Computed values

hydroxylated monoclinic HfO2 (-111) facet with 2.3 terminal OH and 2.3 μ-OH groups per nm², surface Hf atom (bonded to 6 O, and to Cl of the adsorbate; 1.8 Å below the adsorbate-free surface's top heavy atom; one of 2 alike) beside intact adsorbed Si(nPr)Cl3, 0.76 nm⁻² coverage | r2SCAN on r2SCAN+rVV10 geometries (remark: at best metastable, as a reacted form is lower) | atoms-in-molecules (AIM) charge on Hf in the ground state 2.64 e | Bader atomic charge q(Hf) in the core-hole final state, hole charge counted 2.77 e | range of initial-state Hf 4f7/2 core-level shifts among like atoms (max − min) 0.24 eV